First-principles data

Within HSE12, TaPt3 in Pm-3m is found to have a frequency of the lowest Γ-point optical mode (negative values denote imaginary frequencies) of 102.5 cm-1. trigonal AgC2N3 (uniaxial [1-100] strain of +3%) was studied in r2SCAN, where its frequency of the lowest Γ-point optical mode (negative values denote imaginary frequencies) equals 10.96 cm-1, its average high-frequency dielectric constant equals 3.573 and its isotropically averaged refractive index n(λ → ∞) equals 1.890. the calcium copper arsenide CaCu4As2 in R-3m (+4.5% [0001]/[1-100] shear strain) was studied in r2SCAN, where its frequency of the lowest Γ-point optical mode (negative values denote imaginary frequencies) equals 62.67 cm-1. Within r2SCAN, monoclinic InTaO4 (uniaxial [010] strain of +0.5%) is found to have a frequency of the lowest Γ-point optical mode (negative values denote imaginary frequencies) of 107.9 cm-1, an average high-frequency dielectric constant of 4.493 and an isotropically averaged refractive index n(λ → ∞) of 2.120. Within PBEsol, the Ni-In-Sn compound NiInSn in Ima2 is found to have a frequency of the lowest Γ-point optical mode (negative values denote imaginary frequencies) of 95.98 cm-1. Within PBEsol, the Ti-Pd-Cu compound Ti2PdCu in P4/mmm is found to have a frequency of the lowest Γ-point optical mode (negative values denote imaginary frequencies) of 114.1 cm-1. SrBe2P2 in I4/mmm was studied in SOGGA11, where its frequency of the lowest Γ-point optical mode (negative values denote imaginary frequencies) equals 106.3 cm-1. the copper aluminum tin selenide CuAlSnSe4 in I-4 ((001)-plane biaxial strain: +2%) was studied in LDA, where its frequency of the lowest Γ-point optical mode (negative values denote imaginary frequencies) equals 66.62 cm-1. Within HISS, the titanium molybdenum silicide TiMoSi in P4/nmm is found to have a frequency of the lowest Γ-point optical mode (negative values denote imaginary frequencies) of 140.5 cm-1. the Hf-Zr-Co-Zn compound HfZrCo2Zn in Imm2 was studied in MACE-MPA-0 (machine-learned potential), where its frequency of the lowest Γ-point optical mode (negative values denote imaginary frequencies) equals 109.4 cm-1. Within PET-MAD-S 1.6 (machine-learned potential), HfZr4Cu in P4/mmm is found to have a frequency of the lowest Γ-point optical mode (negative values denote imaginary frequencies) of 69.08 cm-1. Within PBEsol, Th3P4-type Ti3N4 in I-43d is found to have a frequency of the lowest Γ-point optical mode (negative values denote imaginary frequencies) of 181.3 cm-1. Within PBEsol, the hafnium molybdenum titanium nitride Hf2MoTiN2 in Amm2 is found to have a frequency of the lowest Γ-point optical mode (negative values denote imaginary frequencies) of -35.77 cm-1. Within PBEsol, Ti2RuAgAl2 in P-6m2 is found to have a frequency of the lowest Γ-point optical mode (negative values denote imaginary frequencies) of 38.91 cm-1. Rb2TlSbO4 in Imm2 was studied in r2SCAN+D3(BJ)-ATM, where its frequency of the lowest Γ-point optical mode (negative values denote imaginary frequencies) equals -44.84 cm-1, its average high-frequency dielectric constant equals 3.388 and its isotropically averaged refractive index n(λ → ∞) equals 1.841. Within PBEsol, the gallium aluminum antimonide Ga5AlSb6 in C222 is found to have a frequency of the lowest Γ-point optical mode (negative values denote imaginary frequencies) of 50.63 cm-1, a direction-averaged lattice contribution to the thermal conductivity at room temperature of 26.20 W m-1 K-1 and a direction-averaged lattice contribution to the thermal conductivity at room temperature with every element isotopically pure of 26.77 W m-1 K-1. Within r2SCAN, the potassium zinc antimonide K4ZnSb2 in R-3m ((10-10)-plane biaxial strain: -1%) is found to have a frequency of the lowest Γ-point optical mode (negative values denote imaginary frequencies) of 24.47 cm-1, an average high-frequency dielectric constant of 4.688 and an isotropically averaged refractive index n(λ → ∞) of 2.165. the barium tin telluride BaSnTe in P-6m2 was studied in PBEsol, where its frequency of the lowest Γ-point optical mode (negative values denote imaginary frequencies) equals 26.00 cm-1. the Cr-Ni compound CrNi in P4/mmm was studied in SOGGA11, where its frequency of the lowest Γ-point optical mode (negative values denote imaginary frequencies) equals 180.2 cm-1. Within r2SCAN, Ca2SF2 in P-3m1 (+3% [0001]/[1-100] shear strain) is found to have a frequency of the lowest Γ-point optical mode (negative values denote imaginary frequencies) of 152.7 cm-1, an average high-frequency dielectric constant of 3.175 and an isotropically averaged refractive index n(λ → ∞) of 1.782. C49 ZrSi2 was studied in HSE06, where its frequency of the lowest Γ-point optical mode (negative values denote imaginary frequencies) equals 157.8 cm-1. RuAsO4 in I41md was studied in r2SCAN, where its frequency of the lowest Γ-point optical mode (negative values denote imaginary frequencies) equals 141.5 cm-1. Within r2SCAN, CsGaPH in P3m1 is found to have a frequency of the lowest Γ-point optical mode (negative values denote imaginary frequencies) of 71.73 cm-1, an average high-frequency dielectric constant of 6.256 and an isotropically averaged refractive index n(λ → ∞) of 2.501. Within rVV10, Hf5C in R-3m is found to have a frequency of the lowest Γ-point optical mode (negative values denote imaginary frequencies) of 38.69 cm-1. PbSiTeO6 in P312 was studied in r2SCAN, where its frequency of the lowest Γ-point optical mode (negative values denote imaginary frequencies) equals 81.59 cm-1, its average high-frequency dielectric constant equals 3.919, its isotropically averaged refractive index n(λ → ∞) equals 1.980 and its optical birefringence (extraordinary minus ordinary) equals -0.004. the Sr-Ag compound SrAg5 in P6/mmm was studied in PBEsol, where its frequency of the lowest Γ-point optical mode (negative values denote imaginary frequencies) equals 49.88 cm-1. the Ni-Ag-Sn compound Ni3Ag3Sn2 in P-6m2 was studied in SevenNet-l3i5 (machine-learned potential), where its frequency of the lowest Γ-point optical mode (negative values denote imaginary frequencies) equals 53.28 cm-1. Within SevenNet-0 (machine-learned potential), MgRuRhSi in F-43m is found to have a frequency of the lowest Γ-point optical mode (negative values denote imaginary frequencies) of 100.3 cm-1. KCaI2Br in P1 (+3% biaxial strain parallel to (001), zero out-of-plane strain) was studied in PBEsol, where its frequency of the lowest Γ-point optical mode (negative values denote imaginary frequencies) equals 29.38 cm-1, its average high-frequency dielectric constant equals 3.036 and its isotropically averaged refractive index n(λ → ∞) equals 1.742. Within spline MEAM (force field), open-framework Si (Si24) (+3.38% [010]/[001] shear strain) is found to have a frequency of the lowest Γ-point optical mode (negative values denote imaginary frequencies) of 67.25 cm-1. Within PET-OMAD-S (machine-learned potential), the Ta-Mo compound TaMo5 in Cmmm ((001)-plane biaxial strain: -1%) is found to have a frequency of the lowest Γ-point optical mode (negative values denote imaginary frequencies) of 155.1 cm-1. Within HSE06, the Pd-Au-Ag-In compound PdAuAgIn2 in P3m1 is found to have a frequency of the lowest Γ-point optical mode (negative values denote imaginary frequencies) of 50.24 cm-1.